GFN1-xTB (tight binding) gives NbW2Mo3S6Se6 (P-62m) (-1.5% uniaxial strain along [0001]) a DOS within ~0.4 eV of EF of 0.291 states/eV per atom, a strain energy of 1.145 meV per atom and a longitudinal stress in uniaxial tension (+) or compression (−) of -1.449 GPa.